Relaxed structures from a DFT study of these cases:
- tetrakis(dimethylamido)hafnium adsorbed on a full inhibitor layer of ethanol (bound by EtOH + OH* → C2H5O* + H2O; 5.7 per nm²) on wurtzite CoO(0001) with 5.7 bridging OH per nm² (a model of cobalt's native oxide)
- the reaction [C2H5O]* + Hf(NMe2)4 → NMe2* + [C2H5O]Hf(NMe2)3 (Hf(NMe2)4 = tetrakis(dimethylamido)hafnium) at a full inhibitor layer of ethanol (bound by EtOH + OH* → C2H5O* + H2O; 5.7 per nm²) on wurtzite CoO(0001) with 5.7 bridging OH per nm² (a model of cobalt's native oxide)
- tetrakis(dimethylamido)hafnium adsorbed on a full inhibitor layer of ethanol (bound by EtOH + OH* → C2H5O* + H2O; 5.7 per nm²), less one molecule per cell, on wurtzite CoO(0001) with 5.7 bridging OH per nm² (a model of cobalt's native oxide)
- the reaction [C2H5O]* + Hf(NMe2)4 → NMe2* + [C2H5O]Hf(NMe2)3 (Hf(NMe2)4 = tetrakis(dimethylamido)hafnium) at a full inhibitor layer of ethanol (bound by EtOH + OH* → C2H5O* + H2O; 5.7 per nm²), less one molecule per cell, on wurtzite CoO(0001) with 5.7 bridging OH per nm² (a model of cobalt's native oxide)
- the reaction O-H* + Hf(NMe2)4 → O-Hf(NMe2)3* + HNMe2 (Hf(NMe2)4 = tetrakis(dimethylamido)hafnium) at a full inhibitor layer of ethanol (bound by EtOH + OH* → C2H5O* + H2O; 5.7 per nm²), less one molecule per cell, on wurtzite CoO(0001) with 5.7 bridging OH per nm² (a model of cobalt's native oxide)

They can include metastable forms and reference structures, such as a clean host or a free molecule. Learned potentials proposed many of the starting structures, and made any amorphous part.

A slab (C20Co48H61HfN3O56), relaxed in r2SCAN+rVV10 with the first 40 atoms held:
189
Lattice="12.7368 0 0 -6.3684 11.0304 0 0 0 30" pbc="T T F"
H 1.754 0.906 6
H 8.122 0.905 6.001
H 0.161 3.662 6
H 6.529 3.664 6.001
H -1.429 6.42 6.001
H 4.937 6.42 6
H -3.023 9.176 6.001
H 3.343 9.177 6.001
O 1.616 0.841 6.953
O 7.983 0.842 6.953
O 4.662 0.851 7.036
O 11.029 0.853 7.035
O 0.023 3.599 6.952
O 3.07 3.609 7.035
O 6.391 3.6 6.953
O 9.437 3.61 7.036
O -1.568 6.356 6.953
O 1.477 6.366 7.035
O 4.799 6.357 6.953
O 7.845 6.368 7.035
O -3.161 9.113 6.953
O -0.115 9.124 7.035
O 3.206 9.114 6.953
O 6.253 9.125 7.036
Co -0.131 1.685 7.573
Co 6.237 1.686 7.574
Co -1.722 4.443 7.574
Co 4.645 4.444 7.575
Co -3.314 7.199 7.574
Co 3.053 7.201 7.575
Co -4.906 9.958 7.574
Co 1.461 9.959 7.574
Co 3.227 1.888 7.74
Co 9.595 1.89 7.74
Co 1.635 4.645 7.739
Co 8.002 4.647 7.74
Co 0.044 7.403 7.741
Co 6.411 7.405 7.74
Co -1.549 10.16 7.74
Co 4.818 10.162 7.739
O 6.288 1.827 9.5
O -0.074 1.858 9.535
O -1.68 4.563 9.538
O 4.76 4.619 9.501
O 3.098 7.326 9.538
O -3.175 7.356 9.526
O 1.556 10.143 9.512
O -4.822 10.156 9.539
O 3.108 1.83 9.684
O 9.569 1.863 9.673
O 1.554 4.597 9.703
O 7.987 4.626 9.692
O -0.006 7.354 9.718
O 6.408 7.358 9.691
O 4.775 10.008 9.681
O -1.61 10.113 9.682
Co 7.926 0.955 10.13
Co 6.347 3.682 10.104
Co 4.74 6.464 10.131
Co -1.635 6.372 10.242
Co -3.249 9.192 10.188
Co 3.097 9.167 10.197
Co 1.477 0.94 10.274
Co 4.706 0.927 10.301
Co 11.124 0.856 10.265
Co -0.104 3.687 10.259
Co 3.19 3.692 10.269
Co 0.003 9.234 10.332
Co 9.534 3.669 10.449
Co 1.571 6.427 10.414
Co 8.014 6.471 10.373
Co 6.411 9.188 10.381
O 6.443 3.539 12.044
O 7.966 1.048 12.053
O 4.755 6.439 12.053
O 2.995 9.136 12.143
O -3.236 9.158 12.113
O 11.014 0.625 12.189
O 1.431 1.028 12.241
O -0.086 3.716 12.2
O 3.349 3.711 12.204
O -1.571 6.228 12.183
O 4.601 0.933 12.299
O 8.044 6.52 12.342
O 0.006 9.338 12.285
Co 6.27 1.689 12.392
O 9.441 3.579 12.393
O 1.534 6.391 12.449
O 6.514 9.177 12.364
Co -0.251 1.83 12.713
Co 4.962 4.636 12.653
Co -0.136 7.422 12.714
Co 1.597 4.425 12.803
Co 7.898 4.622 12.829
Co 3.211 7.33 12.806
Co -3.011 7.367 12.823
Co 4.72 9.836 12.809
Co 1.6 10.311 12.822
Co -4.674 10.233 12.86
Co 6.333 7.298 13.032
Co -1.734 10.113 13.046
Co 2.999 1.951 13.12
Co 9.593 1.721 13.17
Co -1.673 4.479 13.247
O 6.313 5.363 14.036
O 11.231 2.414 14.136
O 4.635 8.158 14.078
O -1.654 8.273 14.086
O 3.024 0.028 14.168
O 8.831 0.251 14.34
O 1.988 3.248 14.42
H 5.334 2.994 14.775
H 3.549 4.565 14.824
H 7.096 2.96 14.946
H 0.825 7.862 14.894
O -2.358 5.013 14.954
H -4.1 7.264 15.027
H 12.525 0.286 15.096
H 6.296 0.632 15.127
H -0.03 6.306 15.138
C 2.641 4.145 15.301
H 10.791 0.102 15.379
C 6.174 3.366 15.376
C 6.209 4.876 15.367
C -1.243 8.062 15.428
C 11.494 2.128 15.491
H 1.978 5.004 15.492
C 0.076 7.336 15.498
C 4.669 8.186 15.502
C 3.292 0.018 15.563
C 8.383 0.538 15.651
C 11.682 0.639 15.699
H 2.692 9.004 15.664
H 0.493 10.073 15.661
C 6.946 0.115 15.841
H 4.09 0.748 15.762
H -0.334 2.666 15.796
H 5.295 5.269 15.832
H 5.235 9.064 15.834
H 8.504 1.61 15.868
H 2.781 7.243 15.855
H 5.205 7.302 15.863
H 7.133 7.604 15.898
H -1.147 9.025 15.94
H -2.688 10.067 15.851
H 7.059 5.239 15.957
H -2.01 7.508 15.976
C 8.225 7.575 15.994
H 1.612 1.255 16.063
H 10.654 2.487 16.097
C 3.28 8.187 16.087
H -4.176 8.603 16.183
H 9.007 0.011 16.388
C 2.085 0.336 16.409
H 6.07 2.968 16.385
H -5.009 10.555 16.358
H 3.696 2.684 16.5
H 0.451 7.296 16.521
C 3.025 3.532 16.634
H 11.894 0.404 16.745
Hf -2.727 5.171 16.822
H 6.588 0.327 16.852
H 0.194 4.258 16.969
N 8.647 6.668 17.034
H 2.145 3.187 17.174
H 3.308 8.3 17.175
H 3.534 4.277 17.254
H 2.378 0.465 17.455
H 1.05 5.599 17.734
C 0.188 4.917 17.842
N 9.198 3.574 17.897
N -1.061 5.622 17.939
H 7.19 4.189 17.951
H 7.417 2.437 18.111
H 6.93 6.912 18.247
H 9.791 1.568 18.287
H 11.106 2.754 18.28
C 8.029 6.98 18.305
C 7.844 3.422 18.369
C 10.056 2.607 18.55
H -4.464 7.999 18.642
H 0.391 4.296 18.731
H -0.253 7.343 18.871
C -1.043 6.584 19.015
H 8.358 6.282 19.08
H -1.994 7.116 19.084
H 7.79 3.504 19.469
H 9.99 2.688 19.647
H -0.852 6.109 19.991

A slab (C22Co48H68HfN4O56), relaxed in r2SCAN+rVV10 with the first 40 atoms held:
199
Lattice="12.7368 0 0 -6.3684 11.0304 0 0 0 30" pbc="T T F"
H 1.754 0.906 6
H 8.122 0.905 6.001
H 0.161 3.662 6
H 6.529 3.664 6.001
H -1.429 6.42 6.001
H 4.937 6.42 6
H -3.023 9.176 6.001
H 3.343 9.177 6.001
O 1.616 0.841 6.953
O 7.983 0.842 6.953
O 4.662 0.851 7.036
O 11.029 0.853 7.035
O 0.023 3.599 6.952
O 3.07 3.609 7.035
O 6.391 3.6 6.953
O 9.437 3.61 7.036
O -1.568 6.356 6.953
O 1.477 6.366 7.035
O 4.799 6.357 6.953
O 7.845 6.368 7.035
O -3.161 9.113 6.953
O -0.115 9.124 7.035
O 3.206 9.114 6.953
O 6.253 9.125 7.036
Co -0.131 1.685 7.573
Co 6.237 1.686 7.574
Co -1.722 4.443 7.574
Co 4.645 4.444 7.575
Co -3.314 7.199 7.574
Co 3.053 7.201 7.575
Co -4.906 9.958 7.574
Co 1.461 9.959 7.574
Co 3.227 1.888 7.74
Co 9.595 1.89 7.74
Co 1.635 4.645 7.739
Co 8.002 4.647 7.74
Co 0.044 7.403 7.741
Co 6.411 7.405 7.74
Co -1.549 10.16 7.74
Co 4.818 10.162 7.739
O -0.045 1.819 9.521
O 6.289 1.787 9.535
O -1.661 4.58 9.546
O 4.791 4.591 9.494
O 3.153 7.348 9.495
O -3.243 7.408 9.522
O 1.523 10.162 9.536
O -4.835 10.124 9.561
O 3.081 1.821 9.685
O 9.523 1.874 9.703
O 1.551 4.582 9.671
O 7.992 4.612 9.71
O 0.003 7.357 9.693
O 6.415 7.39 9.681
O 4.807 10.045 9.665
O -1.602 10.086 9.7
Co 6.358 3.644 10.129
Co -1.674 6.445 10.122
Co 4.773 6.452 10.085
Co 3.127 9.201 10.102
Co -0.07 3.638 10.206
Co 3.192 3.698 10.232
Co 1.473 0.89 10.33
Co 4.682 0.911 10.304
Co 7.909 0.95 10.256
Co 11.122 0.881 10.262
Co 1.615 6.429 10.301
Co -3.268 9.218 10.265
Co 7.982 6.472 10.379
Co 0.001 9.205 10.363
Co 9.554 3.687 10.465
Co 6.388 9.2 10.456
O 4.809 6.382 11.988
O 3.076 9.123 12.012
O 6.431 3.509 12.075
O -0.037 3.586 12.135
O -1.705 6.501 12.062
O 11.109 0.682 12.154
O 7.942 1.041 12.235
O 3.27 3.808 12.163
O -3.206 9.264 12.215
O 1.432 0.891 12.304
O 4.501 0.935 12.285
O 1.68 6.41 12.255
O 7.98 6.491 12.34
O 0.034 9.162 12.356
O 6.413 9.152 12.424
O 9.534 3.684 12.482
Co 6.219 1.709 12.597
Co 4.92 4.607 12.651
Co 3.288 7.353 12.692
Co 2.924 2.016 12.84
Co -1.528 4.676 12.754
Co -0.02 7.243 12.753
Co 1.666 10.195 12.751
Co -0.199 1.8 12.925
Co 1.536 4.543 12.944
Co 7.855 4.612 12.853
Co -3.135 7.468 12.921
Co 6.258 7.271 13.043
Co 4.642 9.939 12.989
Co -1.625 10.093 12.959
Co 9.683 1.712 13.112
Co -4.743 10.124 13.092
O -0.146 5.595 13.959
O 6.223 5.294 14.06
O 4.552 8.03 14.12
O 3.047 10.821 14.135
O 1.889 3.032 14.286
H 5.763 1.119 14.434
O 11.267 2.027 14.392
H 7.713 6.985 14.73
H 9.433 5.176 14.779
H 0.738 10.083 14.755
H -0.218 5.571 14.916
O -3.149 7.848 14.869
N -1.377 10.219 14.948
H 5.684 10.276 14.946
H 4.087 1.067 15.036
H 3.425 4.192 15.028
O -4.253 10.355 15.016
H 0.961 1.045 15.15
H -0.095 8.563 15.07
C 5.068 0.605 15.17
H 7.48 1.264 15.247
H -0.316 3.505 15.21
H 2.048 7.987 15.159
H -2.057 3.778 15.294
H 2.784 6.389 15.33
C -0.099 9.626 15.31
H 8.96 2.215 15.415
C -1.276 3.016 15.39
H 5.418 3.099 15.375
C 2.682 3.457 15.38
C 5.856 5.193 15.429
C 8.574 7.027 15.417
C 9.251 0.07 15.519
H 4.811 5.499 15.537
C 4.173 8.04 15.493
C 1.138 0.109 15.694
C 9.075 5.635 15.71
C 2.812 7.418 15.699
C 8.434 1.318 15.763
H 3.253 2.61 15.771
H -1.006 6.937 15.791
H 7.065 3.467 15.876
H 4.153 9.063 15.861
C 6.243 10.348 15.887
H 10.236 0.2 15.963
C 6.028 3.792 15.954
H 6.443 5.898 16.028
H 2.402 10.251 16.018
H 8.309 4.99 16.134
H 4.927 7.515 16.088
H 5.47 0.876 16.15
H 1.302 4.913 16.223
H 6.498 9.344 16.226
H 8.167 7.482 16.326
H -2.829 5.676 16.407
H 0.129 9.742 16.377
C 1.896 4.05 16.533
Hf -2.994 9.346 16.566
H 5.593 10.802 16.631
H 1.525 0.404 16.676
H 8.232 1.451 16.83
C -1.282 2.508 16.824
H 2.54 7.407 16.759
C -0.867 6.96 16.872
H -0.451 1.829 17.015
H 1.23 3.309 16.973
H 5.722 3.724 17.001
H 10.528 2.003 17.09
H 0.175 7.254 17.087
H 2.588 4.388 17.31
H -0.975 5.928 17.257
H 2.785 1.424 17.492
H -1.168 3.364 17.496
N -1.825 7.857 17.455
H 4.44 1.954 17.767
N -2.192 10.881 17.787
C 3.695 1.187 18.044
N -4.52 9.007 18.009
H 8.318 6.893 18.122
H 6.162 0.462 18.227
H 6.663 7.548 18.191
H -0.515 9.755 18.396
C 7.717 7.73 18.482
C -0.958 10.738 18.533
H -4.776 11.027 18.588
C -5.111 10.027 18.85
H 6.522 10.021 18.796
C -1.817 7.68 18.899
H 3.48 1.344 19.115
H -2.148 6.666 19.175
H -0.806 7.804 19.318
H -2.475 8.402 19.383
H 7.743 7.683 19.581
H -1.118 10.893 19.614
H -4.85 9.873 19.91

A slab (C14Co48H45NO55), relaxed in r2SCAN+rVV10 with the first 40 atoms held:
163
Lattice="12.7368 0 0 -6.3684 11.0304 0 0 0 30" pbc="T T F"
H 1.754 0.906 6
H 8.122 0.905 6.001
H 0.161 3.662 6
H 6.529 3.664 6.001
H -1.429 6.42 6.001
H 4.937 6.42 6
H -3.023 9.176 6.001
H 3.343 9.177 6.001
O 1.616 0.841 6.953
O 7.983 0.842 6.953
O 4.662 0.851 7.036
O 11.029 0.853 7.035
O 0.023 3.599 6.952
O 3.07 3.609 7.035
O 6.391 3.6 6.953
O 9.437 3.61 7.036
O -1.568 6.356 6.953
O 1.477 6.366 7.035
O 4.799 6.357 6.953
O 7.845 6.368 7.035
O -3.161 9.113 6.953
O -0.115 9.124 7.035
O 3.206 9.114 6.953
O 6.253 9.125 7.036
Co -0.131 1.685 7.573
Co 6.237 1.686 7.574
Co -1.722 4.443 7.574
Co 4.645 4.444 7.575
Co -3.314 7.199 7.574
Co 3.053 7.201 7.575
Co -4.906 9.958 7.574
Co 1.461 9.959 7.574
Co 3.227 1.888 7.74
Co 9.595 1.89 7.74
Co 1.635 4.645 7.739
Co 8.002 4.647 7.74
Co 0.044 7.403 7.741
Co 6.411 7.405 7.74
Co -1.549 10.16 7.74
Co 4.818 10.162 7.739
O -0.034 1.833 9.536
O 6.291 1.8 9.527
O 4.779 4.592 9.502
O 3.125 7.338 9.51
O -3.213 7.386 9.515
O -4.835 10.135 9.546
O 1.523 10.136 9.537
O -1.666 4.585 9.555
O 3.079 1.819 9.693
O 9.517 1.863 9.698
O 1.571 4.594 9.673
O 7.966 4.597 9.698
O -0.024 7.321 9.712
O 6.379 7.384 9.671
O -1.52 10.117 9.68
O 4.764 10.064 9.663
Co 4.744 6.445 10.114
Co -3.208 9.239 10.128
Co 3.11 9.182 10.139
Co 7.897 0.929 10.231
Co 6.338 3.641 10.156
Co -0.065 3.673 10.209
Co -1.679 6.419 10.245
Co 1.482 0.892 10.344
Co 4.692 0.922 10.316
Co 11.124 0.897 10.259
Co 3.19 3.693 10.259
Co 7.971 6.469 10.307
Co 9.542 3.688 10.443
Co 1.598 6.422 10.357
Co 0.02 9.167 10.394
Co 6.362 9.21 10.388
O 4.786 6.401 12.024
O -3.013 9.304 12.027
O 6.411 3.5 12.112
O 0.027 3.662 12.127
O 3.082 9.134 12.057
O 11.109 0.729 12.177
O 7.931 0.975 12.205
O 3.28 3.814 12.192
O -1.787 6.389 12.206
O 4.491 0.999 12.297
O 1.669 6.403 12.33
O 7.931 6.48 12.258
O 6.369 9.18 12.339
O 1.461 0.823 12.358
O 9.462 3.662 12.428
O 0.073 9.041 12.382
Co 6.232 1.671 12.567
Co 4.927 4.628 12.684
Co -0.156 1.847 12.802
Co 7.847 4.626 12.824
Co -0.076 7.142 12.824
Co 3.277 7.365 12.75
Co -3.249 7.505 12.802
Co 1.623 10.142 12.826
Co 2.918 2.021 12.873
Co -4.667 9.979 12.872
Co -1.512 10.131 12.941
Co -1.559 4.528 13.01
Co 1.577 4.541 13.025
Co 6.272 7.307 13.032
Co 4.65 9.976 12.986
Co 9.612 1.708 13.06
O 11.221 2.583 14.136
O 6.279 5.377 14.059
O -0.181 5.56 14.13
O 4.623 8.115 14.128
O -4.015 8.658 14.225
O 3.031 10.849 14.167
O 1.972 3.04 14.359
N -1.021 10.487 14.725
H 4.277 1.245 14.863
H 0.015 8.688 15.03
H -0.155 5.577 15.089
H 7.189 0.994 15.164
H 8.564 2.122 15.227
H 8.734 6.168 15.262
H 2.22 8.165 15.296
H 0.618 1.451 15.431
H 5.992 3.127 15.448
H 3.653 3.669 15.389
C 5.997 5.281 15.447
C 9.085 0.054 15.532
C 4.584 0.406 15.494
H 11.934 0.394 15.488
C -1.252 2.51 15.525
H 7.166 8.104 15.475
C 4.362 8.224 15.52
C -4.479 8.261 15.493
C 2.654 3.24 15.58
H 4.921 5.431 15.605
H 2.972 6.594 15.582
C -0.551 9.437 15.594
C 8.132 1.216 15.672
H -0.753 3.435 15.839
H 4.42 9.274 15.825
C -0.371 1.322 15.876
C -3.78 6.994 15.948
C 3.004 7.65 15.858
H -2.701 10.99 15.924
H 7.518 3.866 15.961
C 6.431 3.954 16.014
H 6.513 6.087 15.982
H -2.698 7.146 15.954
H 2.267 10.19 15.973
H 10.003 0.262 16.093
H 2.82 2.271 16.069
H 10.538 2.459 16.08
H 1.638 5.083 16.066
H 5.132 7.691 16.087
H -1.384 8.916 16.099
H -4.292 9.071 16.214
H 5.158 0.823 16.34
H 0.102 9.825 16.395
C 1.904 4.139 16.545
H 7.923 1.44 16.722
H 0.993 3.66 16.902
H 2.778 7.736 16.925
H -0.258 1.217 16.96
H 8.642 6.698 16.952
H 6.128 3.851 17.059
H 2.532 4.367 17.411
